Formula & Symmetry & Case & Functional & Result & measured \\
\hline
YFe4Al8 & I4/mmm & double counting: fixed, bands: r2scan, kelvin: 600 & r²SCAN+DMFT at 600 K with a fixed double counting, paramagnetic, with an assumed rate for phonons & ρ(T = 600 K) calculated within DMFT 107 micro-ohm cm & - \\
SrMg5Sn2 & Immm & (130) surface & DFT (r2SCAN) & electron work function 3.61 eV & - \\
Ti2Ag & I4/mmm & - & DFT-PBEsol & 300 K nanowire resistivity for a square cross section 8 nm on a side 29.5 micro-ohm cm & - \\
orpiment (As2S3) & P21/c & - & r²SCAN+rVV10 & minimum directional electron effective mass 1.27 m0; effective electron mass m_n* in the direction of largest mass 2.16 m0; CB to CB+1 separation ΔE at the CBM k-point 0.30 eV; smallest vertical gap to the next band up among states near the conduction band edge 0.00 eV; energy separation between the CBM and the opposite-spin conduction band edge 0.00 eV; smallest principal effective mass of holes 0.55 m0 & - \\
Co3Ni13 & Amm2 & - & DFT (r2SCAN) & net magnetic moment μ 0.94 μB per atom & - \\
alpha-MoSi2 & I4/mmm & - & phonons alone in r²SCAN, at 300 K & electron λ_mfp (300 K, r2SCAN) 42.1 nm & - \\
ZnSb2O4 & P42/mbc & temperature: 900, carriers: holes, doping: 19 & DFT (r2SCAN) & P-wave modulus (AMSET input) 78 GPa & - \\
Zn2SiO5 & Imm2 & - & ensemble Monte Carlo (on r²SCAN's valleys corrected by HSE06) & Monte Carlo electron mobility along the field 70 cm²/(V s); average carrier energy for electrons under a 300 kV/cm applied field 0.078 eV; average electron velocity over the first 50 nm at 300 kV/cm 1.095 10⁷ cm/s; electron drift velocity v_d at E = 300 kV/cm 1.12 10⁷ cm/s & - \\
Nb6Mo3Ru & P21/m & - & r²SCAN+rVV10, from the optical spectrum & free-carrier plasma energy 5.60 eV & - \\
LiMgIn (01-12) & P3m1 & - & DFT (r2SCAN) & surface energy σ 0.56 J/m² & - \\
Ba8Bi4O3 & C2 & (11-3) surface & r²SCAN+rVV10 & surface energy σ 0.53 J/m² & - \\
Sc2InO & P63/mmc & temperature: 300 & Boltzmann equation in r²SCAN & ⟨Γ/ω⟩ (phonon BTE, r2SCAN, 300 K) 0.72 %; wave-like tunneling fraction of the lattice thermal conductivity at room temperature from the Boltzmann transport equation with r2SCAN 0.58 % & - \\
Y2Te3 & Fddd & - & Boltzmann equation in r²SCAN+rVV10 & wave-like tunneling fraction of the lattice thermal conductivity at room temperature from the Boltzmann transport equation with r2SCAN 6.12 %; ratio of κ_L in the most conductive direction to that in the least conductive at room temperature (Boltzmann transport, r²SCAN) 1.13; r2SCAN BTE phonon thermal conductivity κ_ph in the direction of poorest heat conduction at room temperature 2.76 W/(m·K); ⟨Γ/ω⟩ (phonon BTE, r2SCAN, 300 K) 0.98 %; average κ_L at room temperature (BTE, r2SCAN) 2.90 W/(m·K) & - \\
AgCu2AsTe4 & I-42m & (103) surface & DFT (r2SCAN) & surface energy σ 0.29 J/m² & - \\
Rb5O2F & Cmcm & - & DFT (r2SCAN) & net magnetic moment μ 0.00 μB per atom & - \\
ordered Mg0.25Hg0.25Zn0.5S & I-42m & - & DFT (r2SCAN) & E_f -0.94 eV/atom & - \\
In5As3Se3 & Cm & - & r²SCAN+rVV10 & bulk modulus B 40 GPa & - \\
β-LaSc3(BO3)4 & - & - & DFT (r2SCAN) & density 3.80 g/cm^3; decomposition energy ΔE_d (compound minus competing phases) -6 meV/atom; E_coh per atom 7.01 eV/atom & LaSc3(BO3)4 (monoclinic, C2/c): density = 3.8 g/cm³ (single crystal, undoped) \\
ordered Mg0.5Hg0.5Te & I-42d & temperature: 300 & Boltzmann equation in r²SCAN & average κ_L at room temperature (BTE, r2SCAN) 0.79 W/(m·K); r2SCAN BTE phonon thermal conductivity κ_ph in the direction of poorest heat conduction at room temperature 0.79 W/(m·K); ratio of κ_L in the most conductive direction to that in the least conductive at room temperature (Boltzmann transport, r²SCAN) 1.01; r2SCAN average phonon linewidth-to-frequency ratio at room temperature 4.4 %; r2SCAN coherence fraction κ_C/(κ_P + κ_C) at room temperature 10.43 % & - \\
Ni5O4(AsO4)2 & C2/m & - & r²SCAN, with independent particles & imaginary refractive index k of the film at 365 nm 0.89; Re(ñ) of the film at 365 nm 2.30 & - \\
Ag2HgSnTe2S2 & C2 & start: r²SCAN, carriers: electrons & G0W0 from r²SCAN & minimum eigenvalue of the G0W0 electron effective mass tensor 0.09 m0; largest principal electron effective mass (G₀W₀) 0.11 m0; assured electron density-of-states effective mass (G0W0) 0.09 m0; electron complexity factor (G0W0) 0.9; assured electron complexity factor (G0W0) 0.9 & - \\
calcite CaCO3 (10-14) & R-3c & - & r²SCAN+rVV10 & surface energy σ 0.64 J/m² & surface energy = 0.23 J/m² (calcite, single crystal, (10-14) face, cleavage) \\
ScAlCO & R-3m & temperature: 300, grain: 20 & DFT (r2SCAN) & phonon thermal conductivity κ_ph in the direction where it is highest, from the Boltzmann equation with r2SCAN at room temperature 17.48 W/(m·K); isotopically pure average lattice thermal conductivity at room temperature (r2SCAN, BTE) 17.29 W/(m·K); four-phonon scattering rate of heat-carrying phonons normalized to their total rate at room temperature (Boltzmann equation, r2SCAN functional) 4.9 %; cutoff MFP giving half of the total lattice thermal conductivity at room temperature by the BTE with the r2SCAN meta-GGA 73.7 nm; aa component of the lattice thermal conductivity tensor at room temperature (BTE with r2SCAN force constants) 17.48 W/(m·K); lattice thermal conductivity along the b axis at room temperature (BTE, r2SCAN) 17.48 W/(m·K) & - \\
YPdGa & Pnma & - & r²SCAN+rVV10 & G 29 GPa; Young's modulus 80 GPa & - \\